Computed values

NiPd2Ga8 (space group C2/m) was studied in DFT-r2SCAN, where its formation energy equals -0.28 eV/atom.